Computed values

At the r2SCAN level, Ga2MgCa2 [P4/mbm] shows a net magnetization of 0.00 μB per atom.
According to r2SCAN+rVV10, CuK2P [Cmcm] has a net magnetization of 0.00 μB per atom.
According to r2SCAN, IrDySi3 [I4mm] (remark: 4f moments left out) has a net magnetization of 0.00 μB per atom.
At the r2SCAN+rVV10 level, TbAlCl6 [R-3] (remark: 4f moments left out) shows a net magnetization of 0.00 μB per atom.
At the r2SCAN level, HP-Bi2O3 [P31c] shows a net magnetization of 0.00 μB per atom.
At the r2SCAN level, PbNi2Y5 [Cmcm] (remark: the magnetic order is undecided) shows a net magnetization of 0.06 μB per atom.
At the r2SCAN+rVV10 level, ordered CdTe0.25S0.75 [P-43m] shows a net magnetization of 0.00 μB per atom.
According to PBE, YOs3B2 [P6/mmm] has a net magnetization of 0.00 μB per atom.
According to r2SCAN, AgPt [Fd-3m] has a net magnetization of 0.00 μB per atom.
At the rev-vdW-DF2 level, Ti2BCl2 [R-3m] shows a net magnetization of 0.00 μB per atom.
According to r2SCAN, Rh3LaSi2 [Imma] has a net magnetization of 0.00 μB per atom.
At the r2SCAN+rVV10 level, ZrGaS2 [R-3m] shows a net magnetization of 0.00 μB per atom.
At the r2SCAN+rVV10 level, α-ZrNCl shows a net magnetization of 0.00 μB per atom.
At the r2SCAN level, CuRuTa2S4 [P-1] shows a net magnetization of 0.00 μB per atom.
According to r2SCAN+rVV10, La4AsO4I [Cmmm] has a net magnetization of 0.00 μB per atom.
According to r2SCAN+rVV10, AgBaSb [P4/nmm] has a net magnetization of 0.00 μB per atom.
At the rev-vdW-DF2 level, TaS2 [P63mc] shows a net magnetization of 0.00 μB per atom.
According to r2SCAN, SnClF [P4/nmm] has a net magnetization of 0.00 μB per atom.
According to r2SCAN+rVV10, SrK2O2 [P-3m1] has a net magnetization of 0.00 μB per atom.
At the r2SCAN level, Sr4CdRe2O12 [R-3] shows a net magnetization of 0.00 μB per atom.
According to r2SCAN, Ac2ZnO4 [I4/mmm] has a net magnetization of 0.00 μB per atom.
According to r2SCAN, half-Heusler NiMgSb has a net magnetization of 0.00 μB per atom.
At the r2SCAN+rVV10 level, RhCuTl2Cl6 [I4/m] shows a net magnetization of 0.00 μB per atom.
According to r2SCAN, Ac6O10 [P-1] has a net magnetization of 0.00 μB per atom.